{"formula": "tetragonal Be2GeSiP4", "sg": "I-4", "case": "Ge-site vacancy (VGe)", "xc": "r2SCAN with HSE06 band edges", "remark": "further charges may be stable", "charge-state transition level (+2/+1) referenced to the VBM [eV]": 0.27, "charge-state transition level (+2/+1) under the CBM [eV]": 1.31, "charge-state transition level (+1/0) referenced to the VBM [eV]": 0.82, "donor ionization energy (+1/0) [eV]": 0.76}
{"formula": "orthorhombic LiVO5Te", "sg": "P212121", "case": "Co-on-Li substitution (Co_Li), Δμ at the growth limit of lowest defect ΔHf", "xc": "r2SCAN with HSE06 band edges", "remark": "further charges may be stable", "formation energy (charge +4, Fermi level at VBM) [eV]": -5.31, "formation energy (charge +3, Fermi level at VBM) [eV]": -4.06, "formation energy (charge +2, Fermi level at VBM) [eV]": -3.21, "formation energy (charge +1, Fermi level at VBM) [eV]": -2.19, "formation energy (charge 0, Fermi level at VBM) [eV]": 0.54}
{"formula": "Ti3Cu4", "sg": "I4/mmm", "case": "(110) surface, ending in Ti3Cu4 over Ti3Cu4", "xc": "r2SCAN", "work function φ [eV]": 4.51}
{"formula": "monoclinic FePS", "sg": "P21/c", "case": "As-on-S substitution (AsS)", "xc": "r2SCAN with HSE06 band edges", "remark": "further charges may be stable", "number of unpaired electrons in the +1 charge state": 2, "number of unpaired electrons in the -1 charge state": 0.00}